DFT results

## C on Si's site with added H near the interface of nitrided SiO2 on the polar faces of 4H-SiC, 3.2 Å into the 4H-SiC from interface 1, the Si face, (0001), of 4H-SiC against nitrided SiO2
HSE06 results
remark: one site in one model; the passivant doesn't stay bonded at the defect
total spin magnetization in charge state +1: 0.00 μ_B